DFT results

We ran HSE06+D3(BJ) on silicon replacing arsenic (Si_As) in AsBrS (P21/m) (1 in 8) (remark: doubtful) and found that its computed widest gap near the Fermi level is 1.172 eV. Experiment gives undoped AsBrS (phase not stated) a band gap of 2.5 eV (temperature dependence of conductivity).